Calculated properties

According to transition-state theory on rev-vdW-DF2//r2SCAN+rVV10 (no better than guessing on published processes), the initial uptake of HfCl4 with no inhibitor on clean Pt(111) compared with amorphous SiO2 with an OH density of 4.1 nm⁻² (precursor pressure of 10 Pa) (remark: this method missed its lab check on sticking probabilities; first steps on ideal surfaces, not a film's selectivity; one patch of a glass that a learned potential made; the slab has a lower form; this approach missed its lab check on selectivity; uptake on Pt(111) may be too high) has a log10[uptake rate on Pt(111) / uptake rate on SiO2] at 150 °C of -0.3.